DFT results

Compound; Symmetry; System; Functional; Density of states within about 0.2 eV of the Fermi energy [states/eV per atom]
Ni2As(111) slab; Fm-3m; 15.6-Å-thick slab; BLYP; 0.815